First-principles data

RPBE//rev-vdW-DF2 gives the reaction CH3OH* → CH3O* + H* on Mo(110) precovered with 7.1 F per nm² (1.12 nm² cell) (remark: the barrier may be too high, as the path starts above the reactants' lowest state; the layer rearranges into a higher form than its reference, and a lower one may exist; any barrier to entering the layer is left out) an ETS − E(gas-phase reactant) of 0.52 eV. RPBE//rev-vdW-DF2 predicts that the reaction N2H4* → 2 NH2* on Ru(0001) precovered with 1.9 acac per nm² (1.59 nm² cell, acac: acetylacetonate) (remark: any barrier to entering the layer is left out) has an ETS − E(gas-phase reactant) of -0.53 eV. RPBE//rev-vdW-DF2 gives SiHCl3* dissociation to SiHCl2* + Cl* at the (111) surface of iridium (remark: it probably has a faster way to split; the saddle is mainly another motion than the bond's breaking) an ETS − E(gas-phase reactant) of 1.37 eV. rev-vdW-DF2 gives Al(CH3)Cl2* dissociation to Al(CH3)Cl* + Cl* at the (111) surface of nickel (remark: this method missed its lab check) an ETS − E(gas-phase reactant) of -1.77 eV.